Computed values

compound, symmetry, theory, remark, energy of mixing from Hg2SiS4 and Hg2SiSe4 in the I-4 structure [meV/atom]
Hg₂SiSe₃S, P1, PBEsol+D3(BJ), doubtful: it includes the strain energy of another functional's geometry, 2.138